DFT results

Task: estimate the MACE-MPA-0 (machine-learned potential) result for MnPbTeO6 in P312 (remark: not the ground state).
Answer: Voigt–Reuss–Hill shear modulus 41.72 GPa, Young's modulus (Voigt–Reuss–Hill average) 108.2 GPa, C11 195.8 GPa, C12 82.93 GPa, C13 52.40 GPa and C33 95.45 GPa

Q: What does MACE-MPA-0 (machine-learned potential) give for CsCdTlCl6 in P312?
A: The Voigt–Reuss–Hill shear modulus is 4.09 GPa, the Young's modulus (Voigt–Reuss–Hill average) is 10.47 GPa, the C11 is 24.14 GPa, the C12 is 12.01 GPa, the C13 is 3.94 GPa and the C33 is 5.55 GPa.

Q: What does PET-OMAD-S (machine-learned potential) give for Ti4GaAlN2 in P-6m2?
A: The Voigt–Reuss–Hill shear modulus is 101.2 GPa, the Young's modulus (Voigt–Reuss–Hill average) is 246.8 GPa, the C11 is 272.5 GPa, the C12 is 79.33 GPa, the C13 is 86.10 GPa and the C33 is 271.6 GPa.

Q: What does SevenNet-0 (machine-learned potential) give for MnFe6PtNi8 in I4mm?
A: The Voigt–Reuss–Hill shear modulus is 48.81 GPa, the Young's modulus (Voigt–Reuss–Hill average) is 132.5 GPa, the C11 is 177.7 GPa, the C12 is 136.7 GPa, the C13 is 134.3 GPa and the C33 is 238.0 GPa.

Task: estimate the MACE-MPA-0+D3(BJ) (machine-learned potential) result for indium monoselenide in Cm.
Answer: Voigt–Reuss–Hill shear modulus 14.41 GPa, Young's modulus (Voigt–Reuss–Hill average) 36.63 GPa, C11 66.15 GPa, C12 25.35 GPa, C13 9.43 GPa and C33 35.92 GPa

Task: estimate the MACE-MPA-0 (machine-learned potential) result for Lu6IrTe2 in P-62m (remark: doubtful: the cell is unstable against strain in DFT).
Answer: Voigt–Reuss–Hill shear modulus 27.24 GPa, Young's modulus (Voigt–Reuss–Hill average) 73.03 GPa, C11 102.5 GPa, C12 64.58 GPa, C13 60.36 GPa and C33 111.0 GPa

Task: estimate the PET-OMat-S (machine-learned potential) result for Co2PdSe4 in C2/m.
Answer: Voigt–Reuss–Hill shear modulus 28.96 GPa, Young's modulus (Voigt–Reuss–Hill average) 77.23 GPa, highest phonon frequency at q = 0 for the cell used in the calculation 246.3 cm^-1, energy of mixing ΔE_mix (reference states: Pd3Se4 and Co3Se4, both in space group C2/m) -15.71 meV atom⁻¹, Poisson's ratio from the Hill-averaged bulk and shear moduli 0.333 and longitudinal sound speed in the polycrystalline material 4.036 km/s

Task: estimate the MACE-MPA-0 (machine-learned potential) result for Zr8Ni2AlGa in P422.
Answer: Voigt–Reuss–Hill shear modulus 34.66 GPa, Young's modulus (Voigt–Reuss–Hill average) 93.99 GPa, highest phonon frequency at q = 0 for the cell used in the calculation 258.4 cm^-1, energy of mixing ΔE_mix (reference states: Zr4NiAl and Zr4NiGa, both in space group P4/mcc) -4.184 meV atom⁻¹, Poisson's ratio from the Hill-averaged bulk and shear moduli 0.356 and longitudinal sound speed in the polycrystalline material 4.828 km/s

Q: What does SevenNet-l3i5 (machine-learned potential) give for TiIr in Cmcm?
A: The Voigt–Reuss–Hill shear modulus is 39.65 GPa, the Young's modulus (Voigt–Reuss–Hill average) is 112.4 GPa, the Poisson's ratio from the Hill-averaged bulk and shear moduli is 0.418, the longitudinal sound speed in the polycrystalline material is 4.615 km/s, the shear sound speed (polycrystalline) is 1.736 km/s and the θD from elastic constants is 237.0 K.

Task: estimate the PET-OMat-S (machine-learned potential) result for Ir8Ag5Rh in Amm2.
Answer: Voigt–Reuss–Hill shear modulus 80.45 GPa, Young's modulus (Voigt–Reuss–Hill average) 210.6 GPa, highest phonon frequency at q = 0 for the cell used in the calculation 201.8 cm^-1, energy of mixing ΔE_mix (reference states: Ir4Rh3 and Ir4Ag3, both in space group I4/mmm) 57.98 meV atom⁻¹, Poisson's ratio from the Hill-averaged bulk and shear moduli 0.309 and longitudinal sound speed in the polycrystalline material 4.196 km/s

Task: estimate the HSE06 hybrid DFT result for MnCdAl4O8 in F-43m.
Answer: Voigt–Reuss–Hill shear modulus 79.32 GPa, Young's modulus (Voigt–Reuss–Hill average) 210.1 GPa, largest on-site spin moment 4.530 Bohr magnetons, energy of mixing ΔE_mix (reference states: CdAl2O4 and MnAl2O4, both in space group Fd-3m) 5.605 meV atom⁻¹, Poisson's ratio from the Hill-averaged bulk and shear moduli 0.324 and longitudinal sound speed in the polycrystalline material 8.060 km/s

Task: estimate the PET-OMat-S (machine-learned potential) result for Ba2AuAs in Fm-3m.
Answer: Voigt–Reuss–Hill shear modulus 17.89 GPa, Young's modulus (Voigt–Reuss–Hill average) 45.71 GPa, Poisson's ratio from the Hill-averaged bulk and shear moduli 0.277, longitudinal sound speed in the polycrystalline material 2.896 km/s, shear sound speed (polycrystalline) 1.608 km/s and θD from elastic constants 166.6 K

Task: estimate the PET-OMAD-S (machine-learned potential) result for CdHg2SSe2 in Cmc21.
Answer: Voigt–Reuss–Hill shear modulus 13.79 GPa, Young's modulus (Voigt–Reuss–Hill average) 38.07 GPa, Poisson's ratio from the Hill-averaged bulk and shear moduli 0.380, longitudinal sound speed in the polycrystalline material 3.167 km/s, shear sound speed (polycrystalline) 1.392 km/s and θD from elastic constants 155.3 K

Task: estimate the PET-OMat-S (machine-learned potential) result for Mn8Co in I4/mmm (remark: not the ground state).
Answer: Voigt–Reuss–Hill shear modulus 81.61 GPa, Young's modulus (Voigt–Reuss–Hill average) 191.8 GPa, C11 241.1 GPa, C12 -26.16 GPa, C13 74.77 GPa and C33 157.1 GPa

Q: What does MACE-MPA-0 (machine-learned potential) give for Sr9Sn3O2 in P-3m1?
A: The Voigt–Reuss–Hill shear modulus is 26.96 GPa, the Young's modulus (Voigt–Reuss–Hill average) is 64.79 GPa, the C11 is 74.57 GPa, the C12 is 18.46 GPa, the C13 is 15.71 GPa and the C33 is 76.65 GPa.

Task: estimate the MACE-MPA-0 (machine-learned potential) result for Ni7RhPd2 in C2.
Answer: Voigt–Reuss–Hill shear modulus 83.32 GPa, Young's modulus (Voigt–Reuss–Hill average) 218.7 GPa, highest phonon frequency at q = 0 for the cell used in the calculation 259.7 cm^-1, energy of mixing ΔE_mix (reference states: Rh4Pd and Ni4Pd, both in space group Immm) 0.574 meV atom⁻¹, Poisson's ratio from the Hill-averaged bulk and shear moduli 0.313 and longitudinal sound speed in the polycrystalline material 5.580 km/s

Task: estimate the PET-OMat-S (machine-learned potential) result for Hf4RhPd in Cmmm.
Answer: Voigt–Reuss–Hill shear modulus 51.49 GPa, Young's modulus (Voigt–Reuss–Hill average) 137.8 GPa, Poisson's ratio from the Hill-averaged bulk and shear moduli 0.338, longitudinal sound speed in the polycrystalline material 3.974 km/s, shear sound speed (polycrystalline) 1.964 km/s and θD from elastic constants 245.4 K

Q: What does SevenNet-0 (machine-learned potential) give for CsRb4CuSb2 in R-3m?
A: The Voigt–Reuss–Hill shear modulus is 4.21 GPa, the Young's modulus (Voigt–Reuss–Hill average) is 11.38 GPa, the C11 is 21.16 GPa, the C12 is 10.05 GPa, the C13 is 6.84 GPa and the C33 is 25.56 GPa.

Q: What does PET-OMat-S (machine-learned potential) give for Ta3VCr2Co2 in I4mm?
A: The Voigt–Reuss–Hill shear modulus is 68.40 GPa, the Young's modulus (Voigt–Reuss–Hill average) is 184.8 GPa, the highest phonon frequency at q = 0 for the cell used in the calculation is 295.6 cm^-1, the energy of mixing ΔE_mix (reference states: Ta2CrCo and V2CrCo, both in space group P4/mmm) is 19.36 meV atom⁻¹, the Poisson's ratio from the Hill-averaged bulk and shear moduli is 0.351 and the longitudinal sound speed in the polycrystalline material is 4.965 km/s.

Q: What does SevenNet-l3i5 (machine-learned potential) give for Sc4IrNi2 in R-3m?
A: The Voigt–Reuss–Hill shear modulus is 24.92 GPa, the Young's modulus (Voigt–Reuss–Hill average) is 68.52 GPa, the C11 is 127.2 GPa, the C12 is 83.84 GPa, the C13 is 75.95 GPa and the C33 is 104.6 GPa.

Task: estimate the EAM (force field) result for AuAg4Al in Cmmm (remark: doubtful: it relaxed to a cell whose proportions differ from the given one's by over 8%).
Answer: Voigt–Reuss–Hill shear modulus 32.05 GPa, Young's modulus (Voigt–Reuss–Hill average) 87.32 GPa, Poisson's ratio from the Hill-averaged bulk and shear moduli 0.362, longitudinal sound speed in the polycrystalline material 3.709 km/s, shear sound speed (polycrystalline) 1.724 km/s and θD from elastic constants 225.6 K

Q: What does DFT (PBEsol) give for In3Ga4P7 in R3m?
A: The Voigt–Reuss–Hill shear modulus is 41.30 GPa, the Young's modulus (Voigt–Reuss–Hill average) is 104.7 GPa, the C11 is 134.9 GPa and the C12 is 45.87 GPa.

Task: estimate the PET-OMat-S (machine-learned potential) result for CaTi2InGa3 in Fmm2.
Answer: Voigt–Reuss–Hill shear modulus 40.96 GPa, Young's modulus (Voigt–Reuss–Hill average) 102.9 GPa, highest phonon frequency at q = 0 for the cell used in the calculation 261.1 cm^-1, energy of mixing ΔE_mix (reference states: CaTi2Ga4 and CaTi2In4, both in space group I4/mmm) 18.80 meV atom⁻¹, Poisson's ratio from the Hill-averaged bulk and shear moduli 0.256 and longitudinal sound speed in the polycrystalline material 4.686 km/s

Task: estimate the DFT (PBEsol) result for CaZrNbVO8 in I-4m2.
Answer: Voigt–Reuss–Hill shear modulus 46.63 GPa, Young's modulus (Voigt–Reuss–Hill average) 126.2 GPa, C11 242.2 GPa, C12 75.81 GPa, C13 93.36 GPa and C33 294.4 GPa

Q: What does MACE-MPA-0 (machine-learned potential) give for Pd3Zn2Al2 in R-3m?
A: The Voigt–Reuss–Hill shear modulus is 34.54 GPa, the Young's modulus (Voigt–Reuss–Hill average) is 93.59 GPa, the C11 is 178.4 GPa, the C12 is 94.87 GPa, the C13 is 69.66 GPa and the C33 is 150.5 GPa.

Q: What does rVV10 give for InSe3 in P1?
A: The Voigt–Reuss–Hill shear modulus is 9.31 GPa, the Young's modulus (Voigt–Reuss–Hill average) is 24.53 GPa and the Poisson's ratio from the Hill-averaged bulk and shear moduli is 0.318.

Task: estimate the PET-OMat-S (machine-learned potential) result for NbV7B8 in C2.
Answer: Voigt–Reuss–Hill shear modulus 216.5 GPa, Young's modulus (Voigt–Reuss–Hill average) 509.1 GPa, highest phonon frequency at q = 0 for the cell used in the calculation 750.1 cm^-1, energy of mixing ΔE_mix (reference states: VB and NbB, both in space group I41/amd) 33.22 meV atom⁻¹, Poisson's ratio from the Hill-averaged bulk and shear moduli 0.176 and longitudinal sound speed in the polycrystalline material 9.674 km/s

Q: What does PET-OMat-S (machine-learned potential) give for HfZrNb2Sn2 in I4mm?
A: The Voigt–Reuss–Hill shear modulus is 37.55 GPa, the Young's modulus (Voigt–Reuss–Hill average) is 102.2 GPa, the C11 is 141.4 GPa, the C12 is 123.2 GPa, the C13 is 89.04 GPa and the C33 is 229.7 GPa.

Q: What does PET-OMat-S (machine-learned potential) give for SnGe2SiS8 in P2?
A: The Voigt–Reuss–Hill shear modulus is 13.35 GPa, the Young's modulus (Voigt–Reuss–Hill average) is 31.88 GPa, the highest phonon frequency at q = 0 for the cell used in the calculation is 521.7 cm^-1, the Poisson's ratio from the Hill-averaged bulk and shear moduli is 0.194, the longitudinal sound speed in the polycrystalline material is 3.485 km/s and the shear sound speed (polycrystalline) is 2.147 km/s.

Task: estimate the Hartree-Fock result for LaInZnTe3 in P21/m.
Answer: Voigt–Reuss–Hill shear modulus 6.86 GPa, Young's modulus (Voigt–Reuss–Hill average) 16.81 GPa, Poisson's ratio from the Hill-averaged bulk and shear moduli 0.226, longitudinal sound speed in the polycrystalline material 2.125 km/s, shear sound speed (polycrystalline) 1.265 km/s and θD from elastic constants 116.9 K

Task: estimate the PET-OMAD-S (machine-learned potential) result for CsPbTlCl6 in P312.
Answer: Voigt–Reuss–Hill shear modulus 2.81 GPa, Young's modulus (Voigt–Reuss–Hill average) 7.76 GPa, C11 20.91 GPa, C12 15.28 GPa, C13 8.81 GPa and C33 8.86 GPa

Q: What does r2SCAN meta-GGA give for Li2MnBr2Cl2 in Pmm2?
A: The Voigt–Reuss–Hill shear modulus is 14.32 GPa, the Young's modulus (Voigt–Reuss–Hill average) is 35.89 GPa, the largest on-site spin moment is 4.566 Bohr magnetons, the Poisson's ratio from the Hill-averaged bulk and shear moduli is 0.253, the longitudinal sound speed in the polycrystalline material is 3.648 km/s and the shear sound speed (polycrystalline) is 2.097 km/s.